DFT results

Al on Ru's site (in the electrode's outer plane; nearest its centre are Al at 0.0 Å, O at 1.9 Å and Ru at 2.7 Å) in a stack of amorphous SiO2 between Ru(0001) electrodes with 1.1 more O per nm² was studied in PBEsol on r2SCAN geometries (remark: atoms' shifts narrowly missed their lab check; one small model of the interface), where its initial-state Ru 3d binding-energy shift caused by the defect (mean over 2 atoms 3.9 Å from the defect's centre) equals -0.05 eV.
the reactant complex of the gas-phase protolysis Ta(CH3)3Cl2 + N2H4 → Ta(NH2NH)(CH3)3Cl + HCl (singlet) was studied in ωB97M-V//ωB97X-D3(BJ) (remark: not checked against measurements), where its enthalpy at 298 K relative to the separated reactants equals -65.1 kJ/mol.
Within B3LYP-D4/C-PCM with 12 explicit outer waters, the aqueous [Y(C2O4)(OH)(H2O)5] complex (dodecahedral, singlet, ligand bound by 2 carboxyl O; ligand, in any protonation state: oxalate) is found to have a mean bond length from Y to the ligand's carboxyl O of 2.377 Å, a mean bond length from Y to hydroxide of 2.246 Å, a mean bond length from Y to water of 2.461 Å, a number of hydrogen bonds donated to the outer waters of 10 and a number of hydrogen bonds accepted from the outer waters of 8.
Within HSE, the La-Ge pair (LaAl–GeAl) in corundum (Al2O3) (charge +2, spin 1/2, about C1 symmetry) is found to have a net spin on all the Al atoms of -0.02 electrons, a net spin on all the Ge atoms of 0.00 electrons, a net spin on all the La atoms of 0.03 electrons and a net spin on all the O atoms of 0.99 electrons.
Within HSE06 ΔSCF on r2SCAN+rVV10 geometries, a C atom (in a molecule with no bond to the surface; bonded to H, 2 C and Ru; one of 8 alike) of intact adsorbed Ru(EtCp)2 on amorphous InGaZnO4 with 6.9 OH groups/nm² (coverage 0.86 per nm²) (remark: not checked against measurements; one small patch, and a learned potential made the glass; the surface is metastable, as it has a lower form) is found to have a core-level C 1s binding-energy shift (relative to C bonded to H, 2 C and Ru in gaseous Ru(EtCp)2, a mean over 8 such atoms) of -0.52 eV.
Within ωB97M-V/C-PCM//B3LYP-D4, the aqueous SiF3-OSiH3 + OH⁻ reaction (Si–O cleavage, SiO2 cluster model) (4 further explicit waters, etchant at 1 mol/L, associative path) (remark: this method missed its lab check; in ωB97M-V/SMD it lies below a neighboring minimum, so is no barrier from that side) is found to have a Gibbs energy of the third transition state relative to the separated reactants (2 H transfers, 25 °C) of -16.9 kJ/mol and a Gibbs energy of the fourth transition state relative to the separated reactants (H transfer, 25 °C) of -23.9 kJ/mol.
an interstitially incorporated O2 molecule in amorphous gallium-zinc oxide (Ga:Zn molar ratio of 1:1) (at a site beside a void where it rests at charge 0 as a triplet O2 molecule, with O bonded to Zn at 2.33 Å, and O bonded to no metal, Fermi level at the conduction band minimum, against O2 gas) was studied in HSE06 (relaxed in HSE06) (remark: a learned potential made the glass; not checked against measurements, and a related check on crystals missed; without dispersion; one site in one model), where its formation energy (charge 0) equals 0.76 eV and its formation energy (charge -1) equals -0.63 eV.
Within rev-vdW-DF2, the band of the antisymmetric deformation of CH3 bonded to Si (6 modes per cell) at the reacting site before the step O-H* + HfCl4 → O-HfCl3* + HCl on α-cristobalite SiO2(101) with 2.4 OSiMe3 and 2.4 OH per nm² (1.6 nm² cell) (remark: not checked against measurements; one of several forms of this termination) is found to have an infrared intensity (per cell, field normal to the surface) of 4.0 km/mol.